Compound & Space group & Case & Method & Remark & Result \\
\hline
CdTbRbTe$_{3}$ & Cmcm & - & r²SCAN & 4f levels left out & theoretical E$_{g}$ 1.91 eV \\
Cr3Si-type V$_{3}$Ge & - & - & r²SCAN & the magnetic order is undecided & net magnetic moment μ 0.12 Bohr magnetons per atom \\
PtRaI$_{6}$ & C2/c & gap: HSE06, wavelength: 589, thickness: 500 & an independent-particle absorption spectrum (r2SCAN+rVV10, shifted to HSE06's gap) & - & theoretical absorption onset offset E$_{onset}$ − E$_{g}$ 0.40 eV; polarization anisotropy of the absorption onset 0.20 eV; optical absorption coefficient α at 589 nm 21.68 per μm; theoretical maximum solar cell efficiency for a film 500 nm thick 21.5 %; refractive index n (λ = 589 nm) 3.91; birefringence at a wavelength of 589 nm 0.992 \\
V$_{2}$Nb$_{2}$SrO$_{11}$ & R$\bar{3}$m & - & r²SCAN & - & density 3.82 g cm⁻³; signed distance to the hull of all other phases (positive above) 5 meV atom⁻¹; atomisation energy per atom 6.32 eV/atom \\